- interstitial hydrogen in amorphous indium silicon oxide (In:Si = 5:1), 155-atom model no. 2: r2SCAN (remark: a learned potential made the glass; not checked against measurements; the RPA puts such levels lower in energy) level depth EC − ε(+1/-1) with each charge at its own most stable site (charge -1 limited to the hydride form) -1.03 eV, energy of the conduction band minimum relative to the (+1/-1) transition level, between each charge state's most favourable site -0.66 eV
- pristine monoclinic ZrO2(-111), C atom (bonded to 3 H and O) of intact adsorbed SiMe3(OMe), coverage = 0.75/nm2: r2SCAN ΔSCF on r2SCAN+rVV10 geometries (remark: its lab check passed, but had no case like this; at best metastable, as a reacted form is lower) binding energy Eb of the carbon 1s level with respect to the vacuum level of the surface without adsorbates (calibrated to one measured line) 291.91 eV
- CH3 adsorbed on Al/Ir-terminated IrAl(110) precovered with 2.9 PF3 per nm², 1.02 nm² cell: rev-vdW-DF2 net Bader charge of the adsorbate -0.18 e, adsorption-induced work function shift Δφ -0.07 eV, top harmonic vibrational frequency of the adsorbed species 3035 1/cm
- pristine Ru(10-10), ordered monolayer of the thiol C12H26S (R-SH → RS* + ½ H2, R = dodecyl): BEEF-vdW on rev-vdW-DF2 geometries (remark: not checked against measurements; a small difference, which magnifies errors) ΔE_rxn per additional molecule for a coverage change from 3.49 to 4.36 nm⁻² (exothermic if negative) -3.2 eV
- corundum (Al2O3), Hf-Zn pair (Hf_Al–Zn_Al), charge +1, spin 1/2, about C1 symmetry, nucleus: Al with 6 O at 1.83 to 1.99 Å, 1.95 Å from the atom with the most spin: r2SCAN on HSE06 geometries (remark: HSE06, which gave the structure, may spread the hole too far) ²⁷Al nuclear quadrupole coupling constant (NQCC) 2.92 MHz, spin density integrated over the atom's Voronoi cell -0.002 electrons
- polar orthorhombic (Pca21) HfO2 with Mg on 6.25% of the cation sites and compensating vacancies on 3.12% of the O sites, (111) film at -2% biaxial strain, one quasi-random Hf30Mg2O62 cell, single domain, axis 1 the long one and 3 along the polarization as counted from fluorite: LDA (remark: not checked against measurements) clamped-film piezoelectric coefficient d33,f along the film normal -2.38 pm/V
- ordered Hf0.5Zr0.5O2 (Pc, no. 7), Mg-on-Hf substitution, polar orthorhombic phase, Hf and Zr in alternate (001) planes, charge -1, C1 symmetry, atom: the defect's Mg, with 7 O as neighbours: r2SCAN Einstein frequency along the stiffest axis (all other atoms fixed) 337 1/cm, single-atom vibrational frequency along the axis of intermediate stiffness with all other atoms frozen 285 1/cm, lowest vibrational wavenumber from the single-atom partial Hessian (all other atoms frozen) 249 1/cm
- Sc2O3 glass, one Ne atom, at one cell's bottleneck, in a ring of 5 Sc and 5 O atoms, centred 1.52 Å from the nearest atom of the undisturbed glass, closest contact Ne to Sc 2.18 Å: r2SCAN+rVV10 (remark: not checked against measurements; a learned potential made the glass; bonds of the glass change; one of the path's saddles is unconfirmed, so the barrier may be too low; a lower path may be missing) activation energy of permeability (peak of the lowest-barrier path across the glass, gas-phase reference) 2.64 eV, diffusion activation energy ED (maximum along the most favourable pathway through the glass, measured from the most stable site) 2.36 eV, ZPE-corrected minus uncorrected permeation barrier 0.05 eV
- the reaction SiH3N(CH3)2* → N(CH3)2* + SiH3* on Si-terminated CoSi2(111) precovered with 1.8 PF3 per nm², 1.12 nm² cell: rev-vdW-DF2 (remark: this method missed its lab check on clean surfaces' barriers; a lower path may have been missed) barrier height from the adsorbed reactant to the transition state 0.38 eV
- Pt2Si (I4/mmm), in tension along [001], other stresses relaxed: r2SCAN (remark: past the first instability in r2SCAN) deformation energy ΔE at 17.5% strain in tension 210.6 meV/atom, deformation energy ΔE at 20% strain in tension 266.4 meV/atom, deformation energy ΔE at 22.5% strain in tension 326.5 meV/atom, deformation energy ΔE at 25% strain in tension 391.0 meV/atom, deformation energy ΔE at 27.5% strain in tension 459.4 meV/atom, deformation energy ΔE at 30% strain in tension 530.3 meV/atom
- near-interface As vacancy in Al2O3/In0.5Ga0.5As(110), 5.0 Å into the In0.5Ga0.5As from interface 1, the upper (110) face of In0.5Ga0.5As against Al2O3, site bonded to 2 Ga + 2 In: HSE06 (remark: one site in one model; this method missed its lab check) a_iso (69Ga, atom with the most spin, q = 0) 1495.5 MHz
- amorphous In-Ga-Zn-O (In:Ga:Zn = 4:1:1), In atom (with a share of the trapped electrons; neighbours O at 2.10, 2.12, 2.17 and 2.63 Å; nearest metal In at 2.95 Å; 3.96 Å from the defect) at interstitial H (charge -1; as a hydroxyl; nearest metals In at 2.5 Å, In at 2.7 Å, In at 2.8 Å, In at 3.2 Å and In at 3.3 Å): r2SCAN (remark: such values missed their lab check, which had only other elements; a learned potential made the glass; metals trap two of the electrons, and in HSE06 such forms are almost never as stable as charge +1; includes a lasting rearrangement of the glass) QCC C_Q for In-115 182 MHz, asymmetry parameter η of the electric field gradient tensor 0.32
- near-interface O interstitial at SiO2 on GaN(1-100), 0.5 Å into the amorphous SiO2 from interface 1, bonded to 2 Si at charge 0, bonded to 2 Si at charge -2, Fermi level at the VBM of GaN, against O2 molecules: HISS (remark: one site in one model; the defect moves or rebonds away from this site; not checked against measurements) ΔHf (q = 0) -1.71 eV, ΔHf (q = -1) 2.10 eV
- bare Rh(111) surface, band of the Al-Cl stretch of Cl bonded to Al and Rh (one mode per cell) at the reacting site after the step AlCl3 → AlCl2* + Cl*, 1.0 nm² per periodic cell: rev-vdW-DF2 (remark: such values missed their lab check in r2SCAN+rVV10; the product may have lower forms) harmonic vibrational frequency 361 1/cm
- substitutional H replacing one Si atom in the outermost plane of the Si-terminated MnP-type RhSi(011) surface, b < a < c, H at a side of the vacated site, vacancy formation included: BEEF-vdW on rescaled rev-vdW-DF2 geometries (remark: the same calculation in rev-vdW-DF2 missed its lab check on pure metals) replacement energy of Si by H, with ½ H2(g) as the H source and solid Si as the Si reservoir 1.57 eV, segregation energy ΔE_seg referenced to a like site 4.2 Å beneath the surface (negative values favour this site) -1.00 eV
- 4H-SiC, C antisite on the Si site complexed with a vanadium-on-Si substitution, 4H polytype, charge 0, spin 1/2, on the quasi-cubic site of Si and the quasi-cubic site of Si, about C1 symmetry, nucleus: V with 4 C at 1.96 to 1.99 Å, part of the defect and with the most spin: HSE06 (remark: transition-metal guests' couplings missed their lab check; the orbital term is left out, and may be large) A_iso(⁵¹V) -53.5 MHz, vanadium-51 axial hyperfine parameter b (with A∥ = a + 2b) 87.4 MHz
- amorphous ternary oxide containing indium and gallium in a mole ratio of 3 to 1, O atom (bonded to 2 In and 1 Ga; 3.10 Å from the defect) at an O vacancy holding one H (charge +1; as H on metal; the missing O was bonded to 3 In; nearest metals In at 2.2 Å, In at 2.5 Å, In at 2.6 Å, In at 2.8 Å and Ga at 3.0 Å): HSE06 on r2SCAN geometries (remark: such values missed their lab check; a learned potential made the glass) ¹⁷O quadrupolar coupling constant C_Q 6.38 MHz
- amorphous In-Ga-Zn-O (In:Ga:Zn = 1:2:1), Ga atom (bonded to 5 O; 2.52 Å from the defect) at interstitial H (charge -1; as a hydroxyl; nearest metals Ga at 2.5 Å, Ga at 2.5 Å, Ga at 2.8 Å, In at 2.8 Å and In at 3.0 Å): r2SCAN (remark: such values missed their lab check; a learned potential made the glass; it may ionize in a larger cell; metals trap two of the electrons, and in HSE06 such forms are almost never as stable as charge +1; includes a lasting rearrangement of the glass) ⁷¹Ga NMR quadrupolar coupling parameter C_Q 23.4 MHz, asymmetry parameter η of the electric field gradient tensor 0.09
- Ir (Fm-3m), randomly placed V atoms on Ir sites, 12.0 per 100 lattice sites, atoms at rest, averaged over directions: PBEsol + Kubo-Greenwood (remark: spin-orbit coupling, which is left out, would probably raise it) residual electrical resistivity 29.0 μΩ-cm, residual electrical resistivity normalized by defect concentration 2.4 μΩ cm per % of sites
- intermediate of the gas-phase oxidative addition Ir(hfac)(CO) + CH4 → IrH(hfac)(CH3)(CO), singlet, with both the old and the new bonds; hfac: hexafluoroacetylacetonate: r2SCAN-D4//ωB97X-D3(BJ) (remark: not checked against measurements) H(298 K) − ΣH(free reactants, 298 K) -95.9 kJ mol⁻¹
- solute F atom at the [001] symmetric tilt CSL boundary Σ17(410) in fcc Cu, solute coverage of one atom per 0.79 nm²: r2SCAN (remark: only its sign was checked against measurements) Rice-Wang change in work of separation per solute atom, solute at its most stable site on either fracture surface (negative if embrittling) -1.61 eV, change in work of separation per area, solute in the most favourable surface site on either side of the fracture -0.33 J/m^2
- amorphous In-Zn oxide (In:Zn = 5:1), In atom (bonded to 5 O; 2.62 Å from the defect) at an O vacancy holding two H (charge +2; as one H on metal and a hydroxyl; the missing O was bonded to 3 In; nearest metals In at 1.9 Å, In at 2.2 Å, In at 2.7 Å, In at 3.1 Å and In at 3.3 Å): HSE06 on r2SCAN geometries (remark: such values missed their lab check, which had only other elements; a learned potential made the glass) QCC C_Q for In-115 265 MHz
- amorphous In-Ga-Zn-O (In:Ga:Zn = 1:3:6), Ga atom (neighbours O at 1.86, 1.88, 1.93 and 2.17 Å; H at 1.63 Å; nearest metal Zn at 2.89 Å; 1.63 Å from the defect) at an O vacancy holding one H (charge -1; as H on metal; the missing O was bonded to 1 In, 1 Ga and 2 Zn; nearest metals Zn at 1.6 Å, Zn at 1.8 Å, Ga at 2.2 Å, In at 2.3 Å and Zn at 2.6 Å): LAK ΔSCF on r2SCAN geometries (remark: not checked against measurements; a learned potential made the glass; it may ionize in a larger cell; metals trap two of the electrons, and in HSE06 such forms are almost never as stable as charge +1; without the cell's charged background, about 0.2 eV higher per unit of positive charge) gallium 2p core-level binding energy minus its mean value in the film without defects -0.31 eV
- Sn4Ni3 (C2/m, no. 12), Ni3Sn4-type structure, axes b < c < a, β = 105°, in shear on (010) along [001], other stresses relaxed: PBEsol (remark: not checked against measurements) engineering shear strain γm corresponding to the stress maximum 21 %